{"compound": "orthorhombic zirconium aluminum nitride Zr12Al3N4", "space_group": "Pmm2", "system": "helium interstitial (He_i)", "method": "DFT (r2SCAN)", "binding energy of an extra helium atom to the host lattice [eV]": -1.46, "excess volume of the cell with one added He atom over the pristine cell [Å3]": 4.5, "change in total cell magnetisation on addition of one helium atom [Bohr magnetons]": 0.00}
{"compound": "trigonal intermetallic Y2Pt5Ga4", "space_group": "P-3m1", "system": "helium interstitial (He_i)", "method": "DFT (r2SCAN)", "remark": "in a cell of 33 atoms", "binding energy of an extra helium atom to the host lattice [eV]": -1.06, "excess volume of the cell with one added He atom over the pristine cell [Å3]": 2.9}
{"compound": "tetragonal Hf6Pd4Pt4Al3Sn3", "space_group": "P-4m2", "system": "helium interstitial (He_i)", "method": "DFT (r2SCAN)", "binding energy of an extra helium atom to the host lattice [eV]": -1.03, "excess volume of the cell with one added He atom over the pristine cell [Å3]": 2.5, "change in total cell magnetisation on addition of one helium atom [Bohr magnetons]": 0.00}
{"compound": "hexagonal Th7Co4Ge3Si6", "space_group": "P-6", "system": "helium interstitial (He_i)", "method": "DFT (r2SCAN)", "binding energy of an extra helium atom to the host lattice [eV]": -0.84, "excess volume of the cell with one added He atom over the pristine cell [Å3]": 4.0, "change in total cell magnetisation on addition of one helium atom [Bohr magnetons]": 0.04}
{"compound": "monoclinic zirconium nitride Zr9N11", "space_group": "P2/m", "system": "helium interstitial (He_i)", "method": "DFT (r2SCAN)", "binding energy of an extra helium atom to the host lattice [eV]": -0.29, "excess volume of the cell with one added He atom over the pristine cell [Å3]": 3.4, "change in total cell magnetisation on addition of one helium atom [Bohr magnetons]": 0.00}
{"compound": "orthorhombic yttrium nickel silicide YNi5Si2", "space_group": "Immm", "system": "helium interstitial (He_i)", "method": "DFT (r2SCAN)", "remark": "in a cell of 16 atoms", "binding energy of an extra helium atom to the host lattice [eV]": -2.61, "excess volume of the cell with one added He atom over the pristine cell [Å3]": 7.8}
{"compound": "Ce3Pd4H12", "space_group": "Im-3m", "system": "interstitial He", "method": "DFT (r2SCAN)", "binding energy of an extra helium atom to the host lattice [eV]": -0.18, "excess volume of the cell with one added He atom over the pristine cell [Å3]": 1.4, "change in total cell magnetisation on addition of one helium atom [Bohr magnetons]": 0.02}
{"compound": "trigonal potassium niobium nitride KNbN2", "space_group": "P3_121", "system": "helium interstitial (He_i)", "method": "DFT (r2SCAN)", "binding energy of an extra helium atom to the host lattice [eV]": -0.37, "excess volume of the cell with one added He atom over the pristine cell [Å3]": 2.8, "change in total cell magnetisation on addition of one helium atom [Bohr magnetons]": 0.00}
{"compound": "Zr3P", "space_group": "P42/n", "system": "interstitial He", "method": "DFT (r2SCAN)", "binding energy of an extra helium atom to the host lattice [eV]": -2.44, "excess volume of the cell with one added He atom over the pristine cell [Å3]": 5.2, "change in total cell magnetisation on addition of one helium atom [Bohr magnetons]": 0.00}
{"compound": "rhombohedral magnesium tantalum carbide Mg2Ta5C6", "space_group": "R-3m", "system": "helium interstitial (He_i)", "method": "DFT (r2SCAN)", "binding energy of an extra helium atom to the host lattice [eV]": -1.67, "excess volume of the cell with one added He atom over the pristine cell [Å3]": 5.1, "change in total cell magnetisation on addition of one helium atom [Bohr magnetons]": 0.00}
{"compound": "rhombohedral nickel iridium aluminum silicide Ni5Ir2Al5Si3", "space_group": "R3m", "system": "helium interstitial (He_i)", "method": "DFT (r2SCAN)", "binding energy of an extra helium atom to the host lattice [eV]": -1.42}
{"compound": "tetragonal scandium iridium oxide Sc2IrO6", "space_group": "P4_2/mnm", "system": "helium interstitial (He_i)", "method": "DFT (r2SCAN)", "binding energy of an extra helium atom to the host lattice [eV]": -1.30}
{"compound": "cubic magnesium iridium platinum arsenide Mg4Ir6PtAs6", "space_group": "Im-3m", "system": "helium interstitial (He_i)", "method": "DFT (r2SCAN)", "remark": "in a cell of 17 atoms", "binding energy of an extra helium atom to the host lattice [eV]": -1.93, "excess volume of the cell with one added He atom over the pristine cell [Å3]": 6.3}
{"compound": "hexagonal barium strontium ruthenium oxide Ba3SrRu2O9", "space_group": "P6_3/mmc", "system": "helium interstitial (He_i)", "method": "DFT (r2SCAN)", "remark": "in a cell of 60 atoms", "binding energy of an extra helium atom to the host lattice [eV]": -0.47, "excess volume of the cell with one added He atom over the pristine cell [Å3]": 5.8}
{"compound": "monoclinic barium zirconium nitride BaZr4N6", "space_group": "P2_1/m", "system": "helium interstitial (He_i)", "method": "DFT (r2SCAN)", "binding energy of an extra helium atom to the host lattice [eV]": -0.25, "excess volume of the cell with one added He atom over the pristine cell [Å3]": 1.5, "change in total cell magnetisation on addition of one helium atom [Bohr magnetons]": 0.00}
{"compound": "cubic intermetallic Sc3Co2Al", "space_group": "Fd-3m", "system": "helium interstitial (He_i)", "method": "DFT (r2SCAN)", "binding energy of an extra helium atom to the host lattice [eV]": -1.24, "excess volume of the cell with one added He atom over the pristine cell [Å3]": 9.5, "change in total cell magnetisation on addition of one helium atom [Bohr magnetons]": 1.18}
{"compound": "cubic iron platinum phosphide FePtP6", "space_group": "Pn-3", "system": "helium interstitial (He_i)", "method": "DFT (r2SCAN)", "remark": "in a cell of 32 atoms", "binding energy of an extra helium atom to the host lattice [eV]": -0.17, "excess volume of the cell with one added He atom over the pristine cell [Å3]": 0.3}
{"compound": "triclinic Na3GaO2(O2)", "space_group": "P-1", "system": "helium interstitial (He_i)", "method": "DFT (r2SCAN)", "binding energy of an extra helium atom to the host lattice [eV]": -0.22, "excess volume of the cell with one added He atom over the pristine cell [Å3]": 1.5, "change in total cell magnetisation on addition of one helium atom [Bohr magnetons]": 0.00}
{"compound": "orthorhombic HZO", "space_group": "Cmmm", "system": "helium interstitial (He_i)", "method": "DFT (r2SCAN)", "binding energy of an extra helium atom to the host lattice [eV]": -1.44, "excess volume of the cell with one added He atom over the pristine cell [Å3]": 1.2, "change in total cell magnetisation on addition of one helium atom [Bohr magnetons]": 0.00}
{"compound": "tetragonal vanadium phosphide V3P", "space_group": "P4_2/n", "system": "helium interstitial (He_i)", "method": "DFT (r2SCAN)", "binding energy of an extra helium atom to the host lattice [eV]": -3.75, "excess volume of the cell with one added He atom over the pristine cell [Å3]": 5.0, "change in total cell magnetisation on addition of one helium atom [Bohr magnetons]": 0.00}
{"compound": "rhombohedral sodium tantalum tin carbide NaTa7Sn2C6", "space_group": "R3m", "system": "helium interstitial (He_i)", "method": "DFT (LDA)", "binding energy of an extra helium atom to the host lattice [eV]": -0.72, "excess volume of the cell with one added He atom over the pristine cell [Å3]": 2.4, "change in total cell magnetisation on addition of one helium atom [Bohr magnetons]": 0.00}
{"compound": "orthorhombic zirconium aluminum carbide Zr6AlC4", "space_group": "Cmcm", "system": "helium interstitial (He_i)", "method": "DFT (r2SCAN)", "remark": "in a cell of 44 atoms", "binding energy of an extra helium atom to the host lattice [eV]": -2.08, "excess volume of the cell with one added He atom over the pristine cell [Å3]": 2.9}
{"compound": "half-Heusler ZrIrAs", "space_group": "F-43m", "system": "interstitial He", "method": "DFT (r2SCAN)", "binding energy of an extra helium atom to the host lattice [eV]": -0.98, "excess volume of the cell with one added He atom over the pristine cell [Å3]": 2.3, "change in total cell magnetisation on addition of one helium atom [Bohr magnetons]": 0.00}
{"compound": "AlTaO4", "space_group": "I-4m2", "system": "interstitial He", "method": "DFT (r2SCAN)", "binding energy of an extra helium atom to the host lattice [eV]": -1.20, "excess volume of the cell with one added He atom over the pristine cell [Å3]": 2.5, "change in total cell magnetisation on addition of one helium atom [Bohr magnetons]": 0.00}